DFT results

polar orthorhombic (Pca21) HfO2 with Be on 3.12% of the cation sites and compensating vacancies on 1.56% of the O sites, clamped to the polar phase's (001) plane at -2% biaxial strain, in its own lowest orientation, one quasi-random Hf31BeO63 cell | LDA (remark: not checked against measurements) | shortest pseudocubic lattice parameter: 4.892 Å | bpc (apc ≤ bpc ≤ cpc): 5.078 Å | longest edge of the pseudocubic cell: 5.195 Å